rhombohedral ZnCo₃C (#166), Ga substitutional on Zn, 1 in 7; r²SCAN (remark: doubtful: the cells may be in different spin or electronic states, so their differences needn't come from the stated change); a 5.264 angstrom; unit-cell edge length c 6.447 angstrom; mean distance between the dopant and its 12 nearest neighbours 2.596 angstrom; atomic volume change ΔΩ/Ω0 -3.002 %
Zr5CoPb3 (P63/mcm), Al substituting for Co, 1 in 4; r²SCAN; a 8.781 angstrom; unit-cell edge length c 5.910 angstrom; mean distance between the dopant and its 6 nearest neighbours 2.720 angstrom; atomic volume change ΔΩ/Ω0 0.692 %
cubic FeAgRb₂F₆ (#225), Hg substitutional on Ag, 1 in 4; r²SCAN (remark: not the ground state); a 8.705 angstrom; mean distance between the dopant and its 6 nearest neighbours 2.436 angstrom; atomic volume change ΔΩ/Ω0 2.061 %
GaInAu₃Sb, (100) film, about 8 Å thick (on the ordered crystal's own axes); GGA-PBEsol; a 3.863 angstrom; b-axis length 8.148 angstrom; average nearest-neighbor distance 2.679 angstrom; thickness t measured between outermost atomic centres 7.088 angstrom